Within SevenNet-l3i5 (machine-learned potential), Cd4CaSe4Te in #8 (remark: doubtful: the cell and its end members may not have kept one structure) is found to have an alloy formation enthalpy from the I4/m parent compounds Ca5Se4Te and Cd5Se4Te of 2.891 meV/atom.